First-principles data

PbZn4SiTeO10 in Pnma; r2SCAN shifted to the HSE06 gap; direct absorption onset at α = 1 μm⁻¹: 4.41 eV; computed onset energy in excess of the band gap E$_{g}$: 0.31 eV; direct absorption onset at α = 10 μm⁻¹: 4.74 eV; direct optical absorption coefficient α at λ = 589 nm: 0.00 per μm; ideal PCE at 0.5 μm absorber thickness (direct transitions only): 0.0 %
double perovskite lanthanum cobalt manganite in P2$_{1}$/c; r2SCAN+U; mean Bader charge on lanthanum atoms: 2.16 e; mean Bader charge on cobalt atoms: 1.42 e; mean Bader charge on manganese atoms: 1.97 e; mean Bader charge on oxygen atoms: -1.28 e
Mg$_{2}$Ni$_{6}$N in Fm$\bar{3}$m; DFT-r2SCAN; avg. Bader vol. (Mg): 5.0 Å³; avg. Bader vol. (Ni): 13.6 Å³; avg. Bader vol. (N): 7.8 Å³
Gd$_{2}$Te$_{4}$O$_{11}$ in C2/c; DFT-r2SCAN; per-atom electron population of the occupied Te(5p) states: 1.9; mean energy of the filled tellurium 5p states measured from the valence band edge: -4.24 eV; per-atom electron population of the occupied O(2p) states: 5.0; mean energy of the filled oxygen 2p states measured from the valence band edge: -2.57 eV
MgIr$_{2}$Si in Cmcm; DFT-r2SCAN; nearest-neighbour Ir–Si distance: 2.42 Å; nearest-neighbour Mg–Ir distance: 2.77 Å
Y2Pt4Zn3Ga in P-4m2; DFT-r2SCAN; per-atom electron population of the occupied Y(4d) states: 2.0; occupied Y 4d band center relative to the Fermi level: -2.91 eV; per-atom electron population of the occupied Pt(5d) states: 9.2; occupied Pt 5d band center relative to the Fermi level: -3.52 eV; per-atom electron population of the occupied Zn(3d) states: 9.9; occupied Zn 3d band center relative to the Fermi level: -7.43 eV
Sc2MoB6 in P6/mmm; DFT-r2SCAN; mean Bader charge on scandium atoms: 1.56 e; mean Bader charge on molybdenum atoms: 0.98 e; mean Bader charge on boron atoms: -0.68 e
Rb$_{3}$Ce$_{3}$MgSe$_{8}$ in R$\bar{3}$m; r2SCAN+rVV10; transport spin polarization: 100 %
Y3RuPt2 in P4/mmm; DFT-r2SCAN; interband imaginary permittivity ε″ at 0.5 eV: 62; interband imaginary permittivity ε″ at 0.75 eV: 43; interband imaginary permittivity ε″ at 1 eV: 34; interband imaginary permittivity ε″ at 1.25 eV: 26; interband imaginary permittivity ε″ at 1.5 eV: 20; interband imaginary permittivity ε″ at 2 eV: 13
Bi2NiInO6 in Pc; r2SCAN+U; electron band mass: 4.40 mₑ
MgTaNbO6 in P21212; DFT-r2SCAN; E(VB) − E(VB−1): 0.00 eV
MnIrO$_{4}$ in Cmmm; r2SCAN+U; μ$_{0M}$: 0.40 T; electron spin polarisation at ε$_{F}$: 41 %
LaSc6Zr2 in P-6m2; DFT-r2SCAN; E$_{f}$: 0.1 eV/atom
Pd$_{12}$Cu$_{6}$Al in R$\bar{3}$; DFT-r2SCAN; nearest-neighbour Pd–Cu distance: 2.65 Å; nearest-neighbour Pd–Pd distance: 2.66 Å; nearest-neighbour Pd–Al distance: 2.71 Å
Ta3SBr4Cl3 in P3m1; r2SCAN+rVV10; E$_{f}$: -1.3 eV/atom
TaNb$_{2}$O$_{6}$ in P4$_{2}$/mnm; DFT-r2SCAN; intraband plasma frequency: 2.19 eV; Fermi velocity v$_{F}$ (rms): 3.05 ×10⁵ m/s; figure of merit ρ$_{0λ}$: 31.6 ×10⁻¹⁶ Ω m²; ħω_p,min: 1.07 eV; ω$_{p}$,max: 2.58 eV; ρ × λ (best axis): 22.9 ×10⁻¹⁶ Ω m²
Tl$_{2}$NpI$_{2}$Br$_{4}$ in C2/m; r2SCAN+rVV10 shifted to the HSE06 gap; refractive index n along [010] at λ = 589 nm: 2.17; refractive index at 589 nm at 7° to the c axis: 2.21; principal refractive index at 589 nm (axis close to the bc-plane normal): 2.23
CuPdF$_{4}$ in Pc; DFT-r2SCAN; elastic tensor component C$_{46}$: 4.0 GPa
C$_{20}$H$_{12}$ClO$_{2}$PS in P$\bar{1}$; r2SCAN+rVV10 shifted to the HSE06 gap; direct absorption onset at α = 1 μm⁻¹: 3.49 eV; computed onset energy in excess of the band gap E$_{g}$: 0.04 eV; direct absorption onset at α = 10 μm⁻¹: 3.74 eV; direct optical absorption coefficient α at λ = 589 nm: 0.00 per μm; ideal PCE at 0.5 μm absorber thickness (direct transitions only): 1.3 %
zinc orthotitanate in C2; r2SCAN shifted to the HSE06 gap; n (λ = 589 nm, E at 30° to a): 2.15; refractive index n along [010] at λ = 589 nm: 2.17; refractive index at 589 nm at 30° to the c axis: 2.18; vs lab value: Zn2TiO4 (Fd-3m): refractive index = 2.17 (at 589 nm)
RbNaMg$_{2}$Br$_{6}$ in C2/c; r2SCAN+rVV10; nearest-neighbour Mg–Br distance: 2.44 Å; nearest-neighbour Na–Br distance: 2.84 Å; nearest-neighbour Rb–Br distance: 3.30 Å
ScMgPd$_{2}$Ga$_{2}$ in P$\bar{3}$m1; DFT-r2SCAN; unscreened Drude plasma frequency ħω_p: 6.25 eV; lowest plasmon excitation energy: 13.47 eV; LSPR quality factor −ε′/ε″ (λ = 633 nm): 0.70; solar absorptance α$_{s}$ (opaque): 34 %; T$_{lum}$ (film thickness 10 nm): 41 %; spectral width of the indefinite-permittivity range: 0.00 eV
ZrTi$_{4}$Co$_{5}$ in P4/mmm; DFT-r2SCAN; magnetic moment per atom: 0.5 μB per atom
Fr$_{2}$PuBr$_{6}$ in Fm$\bar{3}$m; r2SCAN+rVV10; E$_{f}$: -1.9 eV/atom